Simulation summary

- ordered Ta0.5Nb0.5FeCoGa (P-4m2): MS2 (remark: doubtful: it includes the strain energy of another functional's geometry) ΔE_mix vs. F-43m NbFeCoGa and F-43m TaFeCoGa -0.281 meV per atom